Computed values

Calculations on non-crystalline SiBCN (atomic ratio Si:B:C:N = 16:30:35:19, 2.620 g/cc) with r²SCAN+rVV10 (remark: a learned potential made the glass) yield an average Born effective charge of B of 1.45 e, an average Born effective charge of C of -1.33 e, an average Born effective charge of N of -2.64 e and an average Born effective charge of Si of 3.32 e.

Calculations on non-crystalline HfSrTaOx (Hf:Sr:Ta = 58:31:11) with r²SCAN+rVV10 (remark: a learned potential made the glass) yield an average Born effective charge of Hf of 4.74 e, an average Born effective charge of O of -2.37 e, an average Born effective charge of Sr of 2.60 e and an average Born effective charge of Ta of 5.40 e.